* interstitial H in a stack of amorphous HfO2 between TiN(001) electrodes, 3.2 Å inside the electrode from interface 1, 8.6×10¹³ per cm²: HSE06 (remark: one site in one model; only its sign was checked against measurements) ΔΦe, positive for increasing effective work function 0.00 eV